First-principles data

Formula, Case, Functional, Remark, Result
non-crystalline In-Zn oxide of metal composition In:Zn = 1:5, "O atom (bonded to 1 In and 3 Zn; 3.56 Å from the defect) at an O vacancy holding one H (charge -1; as H on metal; the missing O was bonded to 1 In and 3 Zn; nearest metals Zn at 1.6 Å, Zn at 1.9 Å, In at 2.1 Å, Zn at 2.5 Å and Zn at 3.1 Å)", LAK on r2SCAN geometries, "such values missed their lab check; a learned potential made the glass; it may ionize in a larger cell; metals trap two of the electrons, and in HSE06 such forms are almost never as stable as charge +1; the sign means little, as η is near 1", C_Q (e²qQ/h) of ¹⁷O -3.90 MHz
amorphous 2:1:3 indium-gallium-zinc oxide, "O atom (bonded to 1 Ga and 2 Zn; to 1 In and 3 Zn without the defect; 2.83 Å from the defect) at interstitial H (charge -1; as H on metal; nearest metals Zn at 1.7 Å, Zn at 1.7 Å, Zn at 2.6 Å, Zn at 2.7 Å and Zn at 3.0 Å)", LAK on r2SCAN geometries, such values missed their lab check; a learned potential made the glass; usually not the lowest form at this charge; includes a lasting rearrangement of the glass, C_Q (e²qQ/h) of ¹⁷O 2.77 MHz
amorphous 1:3:6 indium-gallium-zinc oxide, "O atom (bonded to 3 Zn at 1.87 to 1.92 Å), pristine, quenched model 7", HSE06 on r2SCAN geometries, "such values missed their lab check; a learned potential made the glass; the sign means little, as η is near 1", C_Q (e²qQ/h) of ¹⁷O -2.16 MHz
amorphous 1:2:1 indium-gallium-zinc oxide, "O atom (bonded to 3 Ga; 3.35 Å from the defect) at interstitial H (charge +1; as a hydroxyl; nearest metals Ga at 2.4 Å, Ga at 2.5 Å, Zn at 2.9 Å, In at 3.1 Å and Ga at 3.2 Å)", r2SCAN, such values missed their lab check; a learned potential made the glass, C_Q (e²qQ/h) of ¹⁷O 3.99 MHz; quadrupolar asymmetry parameter ηQ 0.60
amorphous In-Ga-Zn oxide (In:Ga:Zn = 5:1:6), "O atom (neighbours Ga at 1.84 Å (which has 4 O), Zn at 2.01 Å (4 O), In at 2.11 Å (5 O); 3.6 Å from the defect) at an O vacancy holding one H (charge -1; as H on metal; the missing O was bonded to 4 Zn; nearest metals Zn at 1.8 Å, Zn at 1.9 Å, Zn at 2.1 Å, Zn at 2.1 Å and Ga at 3.5 Å)", r2SCAN, "such values missed their lab check; a learned potential made the glass; it may ionize in a larger cell; metals trap two of the electrons, and in HSE06 such forms are almost never as stable as charge +1", C_Q (e²qQ/h) of ¹⁷O 5.49 MHz; quadrupolar asymmetry parameter ηQ 0.42
non-crystalline Ga-Zn oxide of metal composition Ga:Zn = 2:1, "O atom (bonded to 2 Ga and 2 Zn; 2.73 Å from the defect) at an O vacancy (charge +2; the missing O was bonded to 3 Ga; nearest metals Ga at 2.7 Å, Ga at 2.7 Å, Ga at 3.3 Å, Zn at 3.3 Å and Ga at 3.3 Å)", r2SCAN, such values missed their lab check; a learned potential made the glass, C_Q (e²qQ/h) of ¹⁷O -4.68 MHz; quadrupolar asymmetry parameter ηQ 0.67
non-crystalline In-Zn oxide of metal composition In:Zn = 2:1, "O atom (bonded to 2 In and 2 Zn at 2.03 to 2.22 Å), pristine, quenched model 8", HSE06 on r2SCAN geometries, such values missed their lab check; a learned potential made the glass, C_Q (e²qQ/h) of ¹⁷O -2.14 MHz
amorphous 2:3:1 indium-gallium-zinc oxide, "O atom (bonded to 2 In and 1 Ga; 3.23 Å from the defect) at an O vacancy holding one H (charge +1; as H on metal; the missing O was bonded to 1 In and 2 Ga; nearest metals Ga at 1.8 Å, In at 1.9 Å, Ga at 2.8 Å, Ga at 3.3 Å and Ga at 3.4 Å)", r2SCAN, such values missed their lab check; a learned potential made the glass, C_Q (e²qQ/h) of ¹⁷O 5.11 MHz; quadrupolar asymmetry parameter ηQ 0.24
amorphous 3:2:1 indium-gallium-zinc oxide, "O atom (bonded to 1 In, 1 Ga and 1 Zn; 2.65 Å from the defect) at interstitial H (charge -1; as a hydroxyl; nearest metals Ga at 2.3 Å, In at 2.5 Å, Ga at 2.5 Å, In at 2.6 Å and In at 2.9 Å)", r2SCAN, "such values missed their lab check; a learned potential made the glass; metals trap two of the electrons, and in HSE06 such forms are almost never as stable as charge +1; includes a lasting rearrangement of the glass", C_Q (e²qQ/h) of ¹⁷O 4.20 MHz; quadrupolar asymmetry parameter ηQ 0.38
amorphous 1:1:4 indium-gallium-zinc oxide, "O atom (bonded to 1 In, 1 Ga and 1 Zn; 3.64 Å from the defect) at interstitial H (charge +1; as a hydroxyl; nearest metals Zn at 2.4 Å, In at 2.5 Å, Zn at 2.5 Å, In at 2.6 Å and Zn at 2.7 Å)", LAK on r2SCAN geometries, such values missed their lab check; a learned potential made the glass; includes a lasting rearrangement of the glass, C_Q (e²qQ/h) of ¹⁷O 2.26 MHz
non-crystalline Ga-Zn oxide of metal composition Ga:Zn = 1:1, "O atom (bonded to 2 Ga and 2 Zn; 3.73 Å from the defect) at interstitial H (charge +1; as a hydroxyl; nearest metals Ga at 2.4 Å, Zn at 2.6 Å, Ga at 3.2 Å, Zn at 3.4 Å and Zn at 3.6 Å)", LAK on r2SCAN geometries, such values missed their lab check; a learned potential made the glass; includes a lasting rearrangement of the glass, C_Q (e²qQ/h) of ¹⁷O 3.05 MHz
amorphous Ga₂O₃ (a-Ga₂O₃), "O atom (bonded to 3 Ga; 2.41 Å from the defect) at interstitial H (charge +1; as a hydroxyl; nearest metals Ga at 2.3 Å, Ga at 2.6 Å, Ga at 2.7 Å, Ga at 2.7 Å and Ga at 2.9 Å)", r2SCAN, such values missed their lab check; a learned potential made the glass, C_Q (e²qQ/h) of ¹⁷O 4.41 MHz; quadrupolar asymmetry parameter ηQ 0.42
non-crystalline In-Ga oxide of metal composition In:Ga = 2:1, "O atom (bonded to 2 In and 1 Ga; 2.98 Å from the defect) at interstitial H (charge -1; as H on metal; nearest metals Ga at 1.5 Å, In at 2.5 Å, Ga at 2.6 Å, Ga at 3.1 Å and In at 3.4 Å)", HSE06 on r2SCAN geometries, such values missed their lab check; a learned potential made the glass; usually not the lowest form at this charge; includes a lasting rearrangement of the glass, C_Q (e²qQ/h) of ¹⁷O 5.37 MHz
non-crystalline Ga-Zn oxide of metal composition Ga:Zn = 5:1, "O atom (bonded to 2 Ga and 1 Zn; 2.87 Å from the defect) at two interstitial H from a split H2 (charge 0; as one H on metal and a hydroxyl; the metals nearest to either H are Ga at 1.6 Å, Ga at 2.4 Å, Ga at 2.5 Å, Zn at 2.8 Å and Ga at 3.0 Å)", HSE06 on r2SCAN geometries, such values missed their lab check; a learned potential made the glass, C_Q (e²qQ/h) of ¹⁷O 6.18 MHz
amorphous In₂O₃ (a-In₂O₃), "O atom (bonded to 4 In; 3.27 Å from the defect) at interstitial H (charge -1; as a hydroxyl; nearest metals In at 2.6 Å, In at 2.7 Å, In at 2.7 Å, In at 2.9 Å and In at 2.9 Å)", HSE06 on r2SCAN geometries, "such values missed their lab check; a learned potential made the glass; metals trap two of the electrons, and in HSE06 such forms are almost never as stable as charge +1; includes a lasting rearrangement of the glass", C_Q (e²qQ/h) of ¹⁷O -3.82 MHz
non-crystalline In-Ga oxide of metal composition In:Ga = 1:1, "O atom (bonded to 1 In and 2 Ga; 3.80 Å from the defect) at an O vacancy holding one H (charge +1; as H on metal; the missing O was bonded to 1 In and 2 Ga; nearest metals Ga at 1.6 Å, In at 2.1 Å, Ga at 2.1 Å, In at 3.5 Å and Ga at 3.7 Å)", HSE06 on r2SCAN geometries, such values missed their lab check; a learned potential made the glass, C_Q (e²qQ/h) of ¹⁷O 4.57 MHz
non-crystalline In-Zn oxide of metal composition In:Zn = 1:2, "O atom (bonded to 2 In and 2 Zn; 3.46 Å from the defect) at an O vacancy (charge 0; the missing O was bonded to 2 In and 2 Zn; nearest metals In at 1.7 Å, Zn at 2.1 Å, Zn at 2.4 Å, In at 2.6 Å and Zn at 3.2 Å)", r2SCAN, such values missed their lab check; a learned potential made the glass; it may ionize in a larger cell, C_Q (e²qQ/h) of ¹⁷O 1.67 MHz; quadrupolar asymmetry parameter ηQ 0.43
amorphous 10:1:1 indium-gallium-zinc oxide, "O atom (bonded to 4 In at 2.14 to 2.32 Å), pristine, quenched model 6", HSE06 on r2SCAN geometries, such values missed their lab check; a learned potential made the glass, C_Q (e²qQ/h) of ¹⁷O -2.92 MHz
amorphous InGaZnO₄ (a-InGaZnO₄), "O atom (bonded to 2 In and 1 Ga; 3.55 Å from the defect) at interstitial H (charge +1; as a hydroxyl; nearest metals Ga at 2.3 Å, In at 2.5 Å, Zn at 2.5 Å, In at 2.8 Å and In at 3.4 Å)", r2SCAN, such values missed their lab check; a learned potential made the glass; includes a lasting rearrangement of the glass, C_Q (e²qQ/h) of ¹⁷O 4.99 MHz; quadrupolar asymmetry parameter ηQ 0.43
non-crystalline In-Zn oxide of metal composition In:Zn = 5:1, "O atom (bonded to 3 In; to 4 In without the defect; 1.76 Å from the defect) at an O vacancy (charge +2; the missing O was bonded to 3 In; nearest metals In at 1.9 Å, In at 2.1 Å, In at 3.0 Å, In at 3.6 Å and In at 3.7 Å)", HSE06 on r2SCAN geometries, such values missed their lab check; a learned potential made the glass; includes a lasting rearrangement of the glass, C_Q (e²qQ/h) of ¹⁷O 6.39 MHz
amorphous 2:1:2 indium-gallium-zinc oxide, "O atom (bonded to 1 In and 2 Zn; 2.69 Å from the defect) at interstitial H (charge -1; as H on metal; nearest metals In at 1.8 Å, In at 2.0 Å, Zn at 2.4 Å, Zn at 2.7 Å and In at 3.2 Å)", HSE06 on r2SCAN geometries, such values missed their lab check; a learned potential made the glass; usually not the lowest form at this charge, C_Q (e²qQ/h) of ¹⁷O -3.50 MHz
amorphous 1:4:1 indium-gallium-zinc oxide, "O atom (bonded to 1 In and 2 Ga; 3.00 Å from the defect) at an O vacancy (charge 0; the missing O was bonded to 3 Ga; nearest metals Ga at 1.5 Å, Ga at 1.7 Å, Ga at 2.5 Å, Ga at 3.3 Å and Ga at 3.5 Å)", HSE06 on r2SCAN geometries, such values missed their lab check; a learned potential made the glass, C_Q (e²qQ/h) of ¹⁷O 5.46 MHz
amorphous Ga-Zn oxide (Ga:Zn = 1:2), "O atom (bonded to 1 Ga and 3 Zn; 3.33 Å from the defect) at interstitial H (charge +1; as a hydroxyl; nearest metals Ga at 2.2 Å, Ga at 2.4 Å, Zn at 2.5 Å, Zn at 2.7 Å and Zn at 2.9 Å)", HSE06 on r2SCAN geometries, such values missed their lab check; a learned potential made the glass, C_Q (e²qQ/h) of ¹⁷O -3.09 MHz
amorphous 4:1:1 indium-gallium-zinc oxide, "O atom (bonded to 2 In, 1 Ga and 1 Zn at 2.00 to 2.24 Å), pristine, quenched model 6", r2SCAN, such values missed their lab check; a learned potential made the glass, C_Q (e²qQ/h) of ¹⁷O -3.19 MHz; quadrupolar asymmetry parameter ηQ 0.57
amorphous 2:1:1 indium-gallium-zinc oxide, "O atom (bonded to 3 In and 1 Zn; 3.64 Å from the defect) at interstitial H (charge +1; as a hydroxyl; nearest metals In at 2.5 Å, In at 2.5 Å, Ga at 2.5 Å, Ga at 2.5 Å and In at 2.9 Å)", LAK on r2SCAN geometries, such values missed their lab check; a learned potential made the glass, C_Q (e²qQ/h) of ¹⁷O -2.10 MHz
non-crystalline In-Zn oxide of metal composition In:Zn = 1:1, "O atom (bonded to 2 In and 2 Zn; 3.09 Å from the defect) at an O vacancy holding two H (charge 0; as two H on metals; the missing O was bonded to 2 In and 2 Zn; nearest metals Zn at 2.0 Å, In at 2.1 Å, Zn at 2.5 Å, In at 2.7 Å and In at 3.4 Å)", r2SCAN, such values missed their lab check; a learned potential made the glass; the structure isn't a minimum in HSE06, C_Q (e²qQ/h) of ¹⁷O 3.07 MHz; quadrupolar asymmetry parameter ηQ 0.71
amorphous 3:1:2 indium-gallium-zinc oxide, "O atom (bonded to 1 In, 1 Ga and 1 Zn; to 1 In, 1 Ga and 2 Zn without the defect; 2.65 Å from the defect) at two interstitial H from a split H2 (charge 0; as one H on metal and a hydroxyl; the metals nearest to either H are Zn at 1.6 Å, Zn at 1.9 Å, Ga at 2.3 Å, Zn at 2.5 Å and In at 2.7 Å)", HSE06 on r2SCAN geometries, such values missed their lab check; a learned potential made the glass; includes a lasting rearrangement of the glass, C_Q (e²qQ/h) of ¹⁷O 5.37 MHz
non-crystalline In-Zn oxide of metal composition In:Zn = 1:3, "O atom (bonded to 4 Zn; 2.96 Å from the defect) at interstitial H (charge +1; as a hydroxyl; nearest metals Zn at 2.3 Å, Zn at 2.5 Å, In at 2.8 Å, In at 2.8 Å and In at 3.0 Å)", LAK on r2SCAN geometries, such values missed their lab check; a learned potential made the glass; includes a lasting rearrangement of the glass, C_Q (e²qQ/h) of ¹⁷O -2.56 MHz
amorphous 3:1:1 indium-gallium-zinc oxide, "O atom (bonded to 2 In and 2 Ga; 3.09 Å from the defect) at an O vacancy holding one H (charge +1; as H on metal; the missing O was bonded to 3 In; nearest metals In at 2.0 Å, In at 2.1 Å, In at 2.3 Å, Zn at 2.8 Å and Ga at 3.3 Å)", HSE06 on r2SCAN geometries, such values missed their lab check; a learned potential made the glass; includes a lasting rearrangement of the glass, C_Q (e²qQ/h) of ¹⁷O -1.93 MHz
non-crystalline In-Ga oxide of metal composition In:Ga = 1:5, "O atom (bonded to 3 Ga; 3.31 Å from the defect) at an O vacancy (charge +2; the missing O was bonded to 3 Ga; nearest metals Ga at 2.2 Å, Ga at 2.6 Å, Ga at 2.9 Å, Ga at 3.1 Å and Ga at 3.1 Å)", LAK on r2SCAN geometries, such values missed their lab check; a learned potential made the glass, C_Q (e²qQ/h) of ¹⁷O 4.82 MHz
amorphous 1:1:2 indium-gallium-zinc oxide, "O atom (bonded to 3 Zn; to 1 In and 3 Zn without the defect; 3.26 Å from the defect) at an O vacancy holding one H (charge +1; as H on metal; the missing O was bonded to 1 Ga and 3 Zn; nearest metals Zn at 1.8 Å, Zn at 1.8 Å, Zn at 2.2 Å, Ga at 2.7 Å and Zn at 3.3 Å)", HSE06 on r2SCAN geometries, such values missed their lab check; a learned potential made the glass, C_Q (e²qQ/h) of ¹⁷O 1.85 MHz
amorphous 5:1:3 indium-gallium-zinc oxide, "O atom (bonded to 3 In and 1 Zn at 2.04 to 2.27 Å), pristine, quenched model 6", HSE06 on r2SCAN geometries, such values missed their lab check; a learned potential made the glass, C_Q (e²qQ/h) of ¹⁷O 1.95 MHz